1. third transition state in the aqueous oxidation of the Ge-Si bond of Ge(SiH3)(OH)2-SiH3 (a cluster model of SiGe) by H2O2, 1 further explicit water, etchant at 1 mol/L, multistep oxidation; at this point: Ge-O forms, O-O breaks and 2 H transfers: ωB97M-V/SMD//B3LYP-D4 IAO charge on the central Ge atom 0.46 e, leaving Si atom charge (IAO) 1.02 e, Ge-O Wiberg bond order (forming bond) 0.15
2. second intermediate in the aqueous cleavage of the Ge-Ge bond of Ge(GeH3)(OH)2-GeH3 (a cluster model of germanium) by water, 3 further explicit waters, in pure water, associative path; at this point: with the bond broken and a new group on the center: ωB97M-V/SMD//B3LYP-D4 IAO charge on the central Ge atom 1.34 e, leaving Ge atom charge (IAO) -0.39 e